DFT results

compound, system, method, remark, result
reaction Rh(cyclo[CCH2CH2CHCHCH2CH2CH])* → Rh* + cyclo[CCH2CH2CHCHCH2CH2CH]* on Rh(211) precovered with 15.0 O per nm², in-plane cell area 1.07 nm², optB88-vdW//rev-vdW-DF2, "the same calculation in rev-vdW-DF2 missed its lab check on clean surfaces' barriers; the surface itself rearranges; the search may have missed a lower arrangement of the layer; a lower path may have been missed; only an estimate, as no saddle converged", energy barrier for the surface reaction from the adsorbed initial state 1.31 eV
the reaction Ir(hfac)(CO)2* → Ir(CF3C(O)CC(CF3)O)(CO)2* + H* on Ir(100), hfac: hexafluoroacetylacetonate, rev-vdW-DF2, this method missed its lab check; it probably has a faster way to split, energy barrier for the surface reaction from the adsorbed initial state 0.60 eV; TS energy vs. gas-phase reactant -2.91 eV
the reaction Ru(CH2CHCH2)2(cod)* → Ru(CH2CHCH2)(cod)* + CH2CHCH2* on Ru(0001) precovered with 7.5 NH per nm², "1.59 nm² cell, cod: 1,5-cyclooctadiene", RPBE//rev-vdW-DF2, "the layer has a lower arrangement that the search missed; the reactant is unbound in this method, so this means little", energy barrier for the surface reaction from the adsorbed initial state 1.70 eV